DFT results

[r2SCAN+rVV10] initially bare Si0.5Ge0.5(100), with buckled dimers (p(2×2)), after adsorbing 4.9 HF per nm², 1.23 nm^2 surface supercell (remark: a rebuilt layer, which a real surface needn't reach; from a provisional projection; one random arrangement of the alloy): mean F-Si ICOHP (added F bonded to 1 Si) = -8.46 eV, mean F-Si bond order ICOBI (added F bonded to 1 Si) = 0.68
[r2SCAN+rVV10] α-cristobalite SiO2(101) with 4.9 single silanols per nm², after adsorbing 3.7 HF per nm², 1.63 nm² cell (remark: from a provisional projection): mean F-Si ICOHP (added F bonded to 1 Si) = -8.96 eV, mean F-Si bond order ICOBI (added F bonded to 1 Si) = 0.66
[r2SCAN+rVV10] initially bare CoSi2(111), ending in a Si-Co-Si trilayer, after adsorbing 12.8 F per nm², 1.10 nm^2 surface supercell (remark: a rebuilt layer, which a real surface needn't reach; from a provisional projection): mean F-Si ICOHP (added F bonded to 1 Si) = -8.40 eV, mean F-Si bond order ICOBI (added F bonded to 1 Si) = 0.66
[r2SCAN+rVV10] Si(100)-(2×1), with one H on each dimer atom, after adsorbing 0.8 HF per nm², 1.18 nm² cell (remark: a rebuilt layer, which a real surface needn't reach; from a provisional projection): mean F-Si ICOHP (added F bonded to 1 Si) = -7.99 eV, mean F-Si bond order ICOBI (added F bonded to 1 Si) = 0.65
[r2SCAN+rVV10] β-Si₃N₄(0001) slab functionalized with F (6.0 nm⁻²) and NH (6.0 nm⁻²), with HF subsequently adsorbed at 5.3 nm⁻², 1.50 nm^2 surface supercell (remark: a rebuilt layer, which a real surface needn't reach; from a provisional projection): mean F-Si ICOHP (added F bonded to 1 Si) = -8.90 eV, mean F-Si bond order ICOBI (added F bonded to 1 Si) = 0.66
[r2SCAN+rVV10] 4H-SiC(0001), with one H on each top Si atom, after replacing 9.2 H per nm² by F, 0.98 nm² cell (remark: a rebuilt layer, which a real surface needn't reach; from a provisional projection; on the hexagonally stacked one of this polytype's two terraces): mean F-Si ICOHP (added F bonded to 1 Si) = -8.94 eV, mean F-Si bond order ICOBI (added F bonded to 1 Si) = 0.68
[r2SCAN+rVV10] NiSi(010) (Pnma, b < a and b < c) with 0.9 F atoms per nm² adsorbed on the clean surface, 1.13 nm^2 surface supercell (remark: a rebuilt layer, which a real surface needn't reach; from a provisional projection; the starting surface has a lower form): mean F-Si ICOHP (added F bonded to 1 Si) = -7.78 eV, mean F-Si bond order ICOBI (added F bonded to 1 Si) = 0.61